DFT results

Sr3CuCrO6 (space group C2/c, #15) | PBE+U | V/N 14.1 Å³/atom